DFT results

r2SCAN with HSE06 band edges gives Re at the Al position in AlGa3P4 (space group P-43m) (alloy with ordered site occupancies) a lowest value of q among the stable charge states of -1 e.
ωB97M-V/C-PCM//B3LYP-D4 gives the OH⁻/N(CH3)4⁺ etching of the Ge-H bond of the GeH(SiH3)2-H cluster (model for SiGe) in water (adduct-free direct pathway, 1 M etchant as a preformed complex, 3 added explicit waters) (remark: this method missed its lab check; rough, as its top isn't a saddle; ωB97M-V's barriers for Ge and SiGe are far above those from measured etch rates) a Gibbs free energy barrier at 25 °C (largest rise from the reactants or any preceding minimum) of 128.0 kJ mol⁻¹ and a decadic logarithm of the Eyring–Polanyi rate per bond in s⁻¹ at 25 °C with the pre-formed etchant complex at 1 mol dm⁻³ of -9.6.